| formula | functional | remark | thermochemical threshold at 0 K [eV] |
|---|---|---|---|
| gas-phase dissociative electron attachment e⁻ + AuMe2(PMe3) → AuMe(PMe3) + CH3⁻ | B2GP-PLYP-D3(BJ)//ωB97X-D3(BJ) | not checked against measurements | 0.20 |